DFT results

LAK predicts that the (001) surface of Sc2AlN3 [Cmcm] (6.5 Å film) has an ionization potential of 3.77 eV. LDA gives a (11-20) slab of ordered Cd0.5Hg0.5Se [#156] (6.6 Å film) an ionization potential of 5.95 eV. HSE06@PBE gives the Se(S)⁰ defect (site 2 of 5) in S5SeZn6 [#8] (24-atom cell) a computed widest gap near the Fermi level of 2.816 eV and a computed gap between filled and empty levels of 2.816 eV. HSE06 gives Cu3In2O6Sc [#12] a computed widest gap near the Fermi level of 2.418 eV and a computed gap between filled and empty levels of 2.418 eV. r²SCAN predicts that a (11-20) slab of Mg3P2 [#164] (12.4 Å film) (remark: doubtful: it includes the strain energy of another functional's geometry) has a surface energy of 0.97 J/m2. rev-vdW-DF2 predicts that a two-dimensional structure of AsO4Sb [#11] (2 layers) has a computed band gap of 3.20 eV. PBEsol gives the Va(P)⁰ defect in ordered GaP0.5Sb0.5 [#156] (36-atom cell) a density of states within about 0.4 eV of the Fermi level of 0.160 states/eV per atom. LDA gives the F(i)⁰ defect in As2Ge2Te5 [#164] (36-atom cell) a computed widest gap near the Fermi level of 0.296 eV and a computed gap between filled and empty levels of 0.000 eV. r2SCAN+rVV10 gives a two-dimensional structure of Bi2Te3 [#166] (2 layers) a hole mass (harmonic mean over directions) of 3.167 m_e. BLYP gives a neutral Hf-on-Ta antisite in HfTa2NbC4 [C2/m] (32-atom cell) a density of states within about 0.4 eV of the Fermi level of 0.302 states/eV per atom. PBEsol predicts that a (11-20) slab of LiNiSSe [#156] (6.9 Å film) has a work function of 4.89 eV. HSE06@PBE predicts that the Va(O)⁰ defect (next to 1 As and 1 Si) in As2O9Si3 [#176] (28-atom cell) has a computed widest gap near the Fermi level of 4.745 eV and a computed gap between filled and empty levels of 4.745 eV. r2SCAN+rVV10 gives TiMn2B6 [R-3m] (remark: doubtful) a formation energy of -0.56 eV/atom. r²SCAN predicts that a (001) slab of CoPt (about 9 Å thick ({311} on the underlying cubic axes)) has a magnetic moment of 1.25 μB/atom. PBE+D3(BJ) predicts that a two-dimensional structure of ordered In0.5Ga0.5Se [#160] (2 layers) has a cleavage energy of 0.31 J/m2. PBE gives a (010) slab of MgO3Sn2 [#11] (6.0 Å film) a computed band gap of 1.54 eV.